Computed values

| Compound | Space group | Functional | Bulk modulus B [GPa] |
|---|---|---|---|
| LiZr5 | P4/mmm | hybrid DFT (HSE06) | 58 |